Computed values

r2SCAN+U run on CuNiPdO4 in Imma finished: formation energy = -0.84 eV/atom